Computed values

Task: estimate the HSE06 on r2SCAN geometries result for an In atom (bonded to 6 O; 3.89 Å from the defect) at an O vacancy (charge 0; the missing O was bonded to 2 In and 2 Zn; nearest metals Zn at 1.6 Å, In at 2.0 Å, Zn at 2.2 Å, In at 2.6 Å and Zn at 2.7 Å) in amorphous InZnO_x (In/Zn = 1/3) (remark: such values missed their lab check, which had only other elements; a learned potential made the glass; it may ionize in a larger cell).
Answer: ¹¹⁵In quadrupolar coupling constant C_Q 107 MHz

Q: What does r2SCAN on r2SCAN+rVV10 geometries give for a surface Cu atom (bonded to 9 Cu, and to O of the adsorbate; 0.1 Å above the adsorbate-free surface's top heavy atom; one of 2 alike) beside intact adsorbed hexafluoroacetylacetone (enol) on adsorbate-free Cu(111) (surface coverage 1.14 nm⁻²)?
A: The ground-state Bader charge of Cu is 0.20 e and the Bader charge on core-ionised Cu, counting the hole's positive charge is 0.69 e.

Task: estimate the r2SCAN result for an interstitial N2 molecule in amorphous In-Ga oxide (In:Ga = 1:5) (at a site beside a void where it rests at charge 0 as an N2 molecule, with N bonded to no metal, and N bonded to no metal, Fermi level at the conduction band minimum, against N2 gas) (remark: a learned potential made the glass; not checked against measurements; without dispersion; one site in one model).
Answer: formation energy of the defect in the 0 charge state 1.54 eV

Task: estimate the binary-encounter-Bethe (BEB) theory on Hartree-Fock orbitals with an ωB97M-V threshold result for gaseous Ge(SMe)4 (name: tetrakis(methanethiolato)germane) (remark: not checked against measurements).
Answer: electron-impact ionization rate constant (Maxwellian EEDF, T_e = 2 eV) 1.1e-15 m³/s, electron-impact ionization rate constant (Maxwellian EEDF, T_e = 3 eV) 7.8e-15 m³/s, electron-impact ionization rate constant (Maxwellian EEDF, T_e = 5 eV) 4.6e-14 m³/s and electron-impact ionization rate constant (Maxwellian EEDF, T_e = 10 eV) 2.2e-13 m³/s

Task: estimate the scalar-relativistic Hartree-Fock result for the isolated neutral Fe–La diatomic system (lowest electronic state found, relative to the separated-atom limit) (remark: not checked against measurements).
Answer: interatomic potential at 1.3 Å 37.50 eV, interatomic potential at 1.4 Å 25.48 eV, interatomic potential at 1.5 Å 17.81 eV, interatomic potential at 1.6 Å 12.72 eV, interatomic potential at 1.8 Å 7.320 eV and interatomic potential at 2 Å 4.507 eV

Task: estimate the r2SCAN with HSE06 band edges + a hydrogenic model with r2SCAN's band mass result for S on As's site in zinc-blende GaAs (F-43m) (in the growth that favours it most, with chemical potentials relative to the elements of -1.55 eV for S and -0.9 eV for As) (remark: not checked against measurements).
Answer: energy of formation for net charge 0 with the electron chemical potential at the VBM 1.18 eV

Task: estimate the TASK on r2SCAN geometries result for monoclinic β-Ga2O3 (C2/m) with 8.33% of the Ga atoms replaced by Ge (3.2×10²¹ cm⁻³) (uncharged dopants in a regular array, each next to 4 oxygen atoms, r2SCAN lattice as before doping, mirror-only site symmetry, SOC ignored) (remark: the same calculation in HSE06 missed its lab check; another form is close in energy, and other methods may prefer it).
Answer: optical band gap widening of the undoped host with the same number of electrons in the rigid-band model 1.821 eV, optical mass for the same number of electrons added to the frozen bands of the undoped host 0.597 mₑ and unscreened plasma frequency ħω_p (rigid-band model of the undoped host, same electron density) 2.71 eV

Task: estimate the harmonic transition-state theory on rev-vdW-DF2 result for the reaction Si(CH3)2(N(CH3)2)* → Si(CH3)(N(CH3)2)* + CH3* on Mo(110) (remark: this method missed its lab check on barriers).
Answer: log10 of the forward rate constant in s⁻¹ at 200 °C 7.2, log10 of the forward rate constant in s⁻¹ at 300 °C 8.2, log10 of the forward rate constant in s⁻¹ at 400 °C 9.0 and common logarithm of the rate constant of the back reaction in s⁻¹ per site, at 300 °C and unit coverages 3.5

Q: What does PBEsol ΔSCF on r2SCAN+rVV10 geometries give for an N atom (in C2H6N; bonded to 2 C, and to Ge of the surface) of the adsorbed product of the step Hf(NMe2)4 → Hf(NMe2)3* + NMe2* on p(2×2) asymmetric-dimer reconstruction of clean Ge(100) (surface coverage 0.78 nm⁻²) (remark: its lab check passed, but had no case like this; the product may have lower forms)?
A: The binding energy E_b of the nitrogen 1s level with respect to the vacuum level of the surface without adsorbates (calibrated to one measured line) is 402.69 eV.

Q: What does r2SCAN on HSE06 geometries give for silicon incorporated on the hafnium sublattice (Si_Hf) in orthorhombic HfO2 (hafnium dioxide) (Pca21) (charge +1, spin 1/2, about C1 symmetry, nucleus: O with 1 Si at 1.78 Å and 2 Hf at 2.48 to 2.72 Å, with the most spin) (remark: the electron may be partly the host's own; in a test radical the isotropic part was over 25% off the all-electron value)?
A: The ¹⁷O hyperfine coupling (A_xx + A_yy + A_zz)/3 is -90.3 MHz and the axial component of the ¹⁷O hyperfine tensor, (A∥ − A_iso)/2 is -106 MHz.

Task: estimate the r2SCAN+rVV10 result for an orthorhombic (Pca2_1) Hf0.5Zr0.5O2(111) ferroelectric capacitor with Ru(0001) electrodes at zero bias (6 cation planes thick, ordered alloy, hcp Ru strained to fit the film, abrupt single-domain model, polarization counted from cubic fluorite, with Si in place of all the outermost cations at its top interface, polarized toward the top interface, at the interface that the polarization points away from) (remark: not checked against measurements; the film became distorted at an interface).
Answer: areal density of Hf(film)–Ru(electrode) contacts 15.5 per nm², closest Hf(film)···Ru(electrode) contact 3.00 Å and mean interfacial bond length between film Hf and electrode Ru 3.43 Å

Task: estimate the ωB97M-V//ωB97X-D3(BJ) (ωB97X-V for some structures) result for the product-side complex on the gas-phase ligand-exchange pathway from RuF5 + AlH(CH3)2 to RuHF4 + Al(CH3)2F (spin quartet) (remark: not checked against measurements).
Answer: enthalpy relative to the separated reactants at 298 K -483.6 kJ mol⁻¹